| formula | case | functional | remark | zinc-67 quadrupolar coupling C_Q [MHz] |
|---|---|---|---|---|
| InGaZnO₄ (amorphous, low density, 5.24 g/cm³) | Zn atom (bonded to 4 O; to 5 O without the defect; 2.47 Å from the defect) at an O vacancy (charge 0; the missing O was bonded to 2 In and 2 Zn; nearest metals In at 2.1 Å, In at 2.1 Å, Zn at 2.5 Å, Zn at 2.6 Å and Ga at 3.7 Å) | LAK on r²SCAN geometries | such values missed their lab check; a learned potential made the glass; includes a lasting rearrangement of the glass | 21.8 |